Within r2SCAN meta-GGA, La6MgGe2S14 (space group P3) (at 600 K) is found to have a wavenumber below which vibrational modes carry 50% of the heat current of 36 cm^-1 and a wavenumber below which vibrational modes carry 90% of the heat current of 74 cm^-1.

Na2PbO2 (space group Pbcn) (at 300 K) was studied in r2SCAN meta-GGA, where its wavenumber below which vibrational modes carry 50% of the heat current equals 30 cm^-1 and its wavenumber below which vibrational modes carry 90% of the heat current equals 209 cm^-1.

Within r2SCAN meta-GGA, ZnSnAsP (space group Cc) (evaluated at temperature T = 600 K) is found to have a wavenumber below which vibrational modes carry 50% of the heat current of 36 cm^-1 and a wavenumber below which vibrational modes carry 90% of the heat current of 87 cm^-1.

CaCu2O4 (space group I41/a) (at 300 K) was studied in r2SCAN meta-GGA, where its wavenumber below which vibrational modes carry 50% of the heat current equals 78 cm^-1 and its wavenumber below which vibrational modes carry 90% of the heat current equals 173 cm^-1.

KCr3S5 (space group C2/m) (evaluated at temperature T = 300 K) was studied in r2SCAN meta-GGA, where its wavenumber below which vibrational modes carry 50% of the heat current equals 73 cm^-1 and its wavenumber below which vibrational modes carry 90% of the heat current equals 177 cm^-1.

Mg2Co3CrS8 (space group R-3m) (evaluated at temperature T = 600 K) was studied in r2SCAN meta-GGA, where its wavenumber below which vibrational modes carry 50% of the heat current equals 66 cm^-1 and its wavenumber below which vibrational modes carry 90% of the heat current equals 186 cm^-1.

Within r2SCAN meta-GGA, CaZrO3 (space group Cmcm) (evaluated at temperature T = 300 K) is found to have a wavenumber below which vibrational modes carry 50% of the heat current of 101 cm^-1 and a wavenumber below which vibrational modes carry 90% of the heat current of 302 cm^-1.

Within r2SCAN+rVV10, orthorhombic SiS2 (evaluated at temperature T = 600 K) is found to have a wavenumber below which vibrational modes carry 50% of the heat current of 146 cm^-1 and a wavenumber below which vibrational modes carry 90% of the heat current of 326 cm^-1.

Zn2Ni3O8 (space group P6_3mc) (evaluated at temperature T = 300 K) was studied in r2SCAN+U, where its wavenumber below which vibrational modes carry 50% of the heat current equals 77 cm^-1 and its wavenumber below which vibrational modes carry 90% of the heat current equals 247 cm^-1.

olivine-type BeAl2O4 (evaluated at temperature T = 300 K) was studied in r2SCAN meta-GGA, where its wavenumber below which vibrational modes carry 50% of the heat current equals 166 cm^-1 and its wavenumber below which vibrational modes carry 90% of the heat current equals 323 cm^-1.

Within r2SCAN meta-GGA, ilmenite-type LiAsO3 (space group R-3) (evaluated at temperature T = 600 K) is found to have a wavenumber below which vibrational modes carry 50% of the heat current of 101 cm^-1 and a wavenumber below which vibrational modes carry 90% of the heat current of 214 cm^-1.

Within r2SCAN meta-GGA, Zn2SnS4 (space group I-42m) (evaluated at temperature T = 300 K) is found to have a wavenumber below which vibrational modes carry 50% of the heat current of 41 cm^-1 and a wavenumber below which vibrational modes carry 90% of the heat current of 80 cm^-1.